According to r2SCAN+rVV10, hexagonal TaB2(10-12) covered by tetragonal Ta3B2(100) has a work of separation of 5.44 J/m², a shortest distance across of 1.76 Å and a contact potential of -0.743 eV.

At the r2SCAN+rVV10 with HSE06 band edges level, rhombohedral Ca2PI(10-14) on cubic Si(100) shows a valence offset (film less substrate) of -0.723 eV and a conduction offset (film less substrate) of 0.486 eV.